Task: estimate the PBEsol result for NiGe₂ in Fm3̄m, #225.
Answer: lowest optical phonon at the zone centre (negative if imaginary) 185.2 cm⁻¹

Task: estimate the PET-OMat-S (machine-learned potential) result for Ni₂AgS₄ in P2/m, #10 (ε_biax = -1.6% in the (001) plane).
Answer: volume 17.1 Å³ per atom

Task: estimate the r²SCAN result for BaPb₂ in Pnma, #62.
Answer: density 7.868 g/cm³, mean distance to the nearest neighbour 3.280 Å, lattice constant a 10.07 Å, lattice constant b 7.385 Å, lattice constant c 12.53 Å and mean distance from the Pb site to its 3 nearest neighbours 3.113 Å

Q: What does r²SCAN give for Cs2Li2RhO4 in Immm?
A: The volume is 16.2 Å³ per atom.

Task: estimate the r²SCAN result for Fe₃Pt₂Pd₃ in P4̄m2, #115 (ε_biax = +4.5% in the (001) plane).
Answer: density of states within about 0.2 eV of the Fermi level 0.640 states/eV per atom, spin polarisation near the Fermi level -49.65 % and largest spin moment on one atom 3.303 μB

Task: estimate the PBEsol result for MoReS2Te2 in Imm2 (+0.8% biaxial strain in the (001) plane).
Answer: density of states within about 0.4 eV of the Fermi level 0.431 states/eV per atom, energy relative to the unstrained cell 0.818 meV/atom and mean in-plane stress, positive in tension 0.689 GPa

Q: What does HSE06 give for HfAg₃ in P4/nmm, #129?
A: The theoretical band gap is 0.00 eV.

Task: estimate the MACE-MPA-0 (machine-learned potential) result for Pd₆AgAl₂ in Fmmm, #69.
Answer: lowest optical phonon at the zone centre (negative if imaginary) 64.69 cm⁻¹

Q: What does PBEsol give for MnRh₂Si in Fm3̄m, #225?
A: The magnetic moment is 1.15 μB per atom.

Task: estimate the r²SCAN result for LaBi in P4/mmm, #123 (under an applied pressure of 4.5 GPa).
Answer: volume 30.2 Å³ per atom

Task: estimate the r²SCAN result for SrCaNI in P3̄m1, #164.
Answer: formation energy -1.41 eV per atom

Task: estimate the PBEsol result for Sr4Sb2S in I4/mmm (remark: without LO-TO splitting).
Answer: highest zone-center phonon 345 cm⁻¹

Q: What does SCAN+rVV10 give for Rb2KNF6 in Fm-3m?
A: The formation energy is -1.79 eV per atom.

Task: estimate the GLLB-SC result for MgHCl in P6₃/mmc, #194 (ε_biax = +1.5% in the (112̄0) plane).
Answer: electron effective mass 0.49 electron masses

Q: What does r²SCAN give for V₂WFe₂ in R3̄m, #166 (remark: doubtful)?
A: The magnetic moment is 0.58 μB per atom.

Q: What does PBEsol give for Al8C2S7O in Cm (+1.5% biaxial strain in the (010) plane)?
A: The electron effective mass is 0.32 electron masses.